According to SG4, Ti3VC2N2 (space group No. 123) has a density of states within about 0.4 eV of the Fermi energy of 0.438 states/eV per atom.